First-principles data

scheelite-type WSrO₄, neutral oxygen monovacancy / r2SCAN+U / total magnetic moment change ΔM upon vacancy formation 0.00 μ_B
Zr2Re7N14 (Ama2), neutral N vacancy / DFT-r2SCAN / total magnetic moment change ΔM upon vacancy formation 0.91 μ_B
VTaLa₂O₆ (No. 14), neutral oxygen monovacancy / DFT-r2SCAN / total magnetic moment change ΔM upon vacancy formation 0.00 μ_B
Ti₆Mg₂₂O₂₇ (No. 65), neutral titanium monovacancy / DFT-r2SCAN / total magnetic moment change ΔM upon vacancy formation 2.03 μ_B
Ag3SiO4 (C2/c), neutral O vacancy / DFT-r2SCAN / total magnetic moment change ΔM upon vacancy formation 0.63 μ_B
CdHg₂S₃ (No. 9), neutral cadmium monovacancy / r2SCAN+rVV10 / total magnetic moment change ΔM upon vacancy formation 0.00 μ_B
La₃AsS₃ (No. 161), neutral sulfur monovacancy / DFT-r2SCAN / total magnetic moment change ΔM upon vacancy formation 0.00 μ_B
Au₂CaRbAs₂ (No. 194), neutral calcium monovacancy / DFT-r2SCAN / total magnetic moment change ΔM upon vacancy formation 0.00 μ_B
Ga₂Ca₃As₂S₂ (No. 194), neutral sulfur monovacancy / DFT-r2SCAN / total magnetic moment change ΔM upon vacancy formation 0.00 μ_B
U3ZrN4 (Cmmm), neutral N vacancy / DFT-r2SCAN / total magnetic moment change ΔM upon vacancy formation 0.86 μ_B
Ta4PtZn2 (P6/mmm), neutral Ta vacancy / DFT-r2SCAN / total magnetic moment change ΔM upon vacancy formation 0.00 μ_B
Ba₃As₂O₈ (No. 166), neutral oxygen monovacancy / DFT-r2SCAN / total magnetic moment change ΔM upon vacancy formation 0.00 μ_B
NiPdSi (Pnma), neutral Ni vacancy / DFT-r2SCAN / total magnetic moment change ΔM upon vacancy formation 0.00 μ_B
AlSiS (R-3m), neutral S vacancy / DFT-HSE06 / total magnetic moment change ΔM upon vacancy formation 0.00 μ_B
InKSe (No. 186), neutral selenium monovacancy / r2SCAN+rVV10 / total magnetic moment change ΔM upon vacancy formation 0.00 μ_B
CoNbO4 (P2/c), neutral O vacancy / DFT-r2SCAN / total magnetic moment change ΔM upon vacancy formation 0.00 μ_B
TaZrRa₂O₆ (No. 166), neutral oxygen monovacancy / DFT-r2SCAN / total magnetic moment change ΔM upon vacancy formation 0.00 μ_B
NiCr₃Ru₄B₈O₂₄ (No. 148), neutral oxygen monovacancy / DFT-r2SCAN / total magnetic moment change ΔM upon vacancy formation 2 μ_B
ScK₂SbSe₄ (No. 166), neutral scandium monovacancy / r2SCAN+rVV10 / total magnetic moment change ΔM upon vacancy formation 0.00 μ_B
Nb₄AlN₅ (No. 194), neutral aluminum monovacancy / DFT-r2SCAN / total magnetic moment change ΔM upon vacancy formation 0.00 μ_B
Ba2HfZrO6 (Fm-3m), neutral O vacancy / DFT-HSE06 / total magnetic moment change ΔM upon vacancy formation 0.00 μ_B
Ru₆Ti₃ScSi₂ (No. 71), neutral titanium monovacancy / DFT-r2SCAN / total magnetic moment change ΔM upon vacancy formation 0.00 μ_B
VAlO₄ (No. 2), neutral oxygen monovacancy / r2SCAN+U / total magnetic moment change ΔM upon vacancy formation 2 μ_B
AgBaKGeTe₄ (No. 23), neutral silver monovacancy / r2SCAN+rVV10 / total magnetic moment change ΔM upon vacancy formation 0.00 μ_B
α-Ta5Si3 (I4/mcm), neutral Ta vacancy / DFT-r2SCAN / total magnetic moment change ΔM upon vacancy formation 0.00 μ_B
SiN (No. 194), neutral nitrogen monovacancy / DFT-r2SCAN / total magnetic moment change ΔM upon vacancy formation 1 μ_B
In₇Cd₆Ag₄Li₃S₂₀ (No. 82), neutral silver monovacancy / r2SCAN+rVV10 / total magnetic moment change ΔM upon vacancy formation 0.00 μ_B
TaCu₂RbTe₄ (No. 40), neutral copper monovacancy / r2SCAN+rVV10 / total magnetic moment change ΔM upon vacancy formation 0.00 μ_B
Al₂Cd₁₅Ca₂Si₆O₃₂ (No. 2), neutral cadmium monovacancy / DFT-r2SCAN / total magnetic moment change ΔM upon vacancy formation 1.96 μ_B
InSc (No. 221), neutral scandium monovacancy / DFT-r2SCAN / total magnetic moment change ΔM upon vacancy formation 0.95 μ_B
Sc4Cu3Ag (Im-3m), neutral Cu vacancy / DFT-r2SCAN / total magnetic moment change ΔM upon vacancy formation 0.00 μ_B
Al₄HfC₄ (No. 187), neutral aluminum monovacancy / DFT-r2SCAN / total magnetic moment change ΔM upon vacancy formation 0.00 μ_B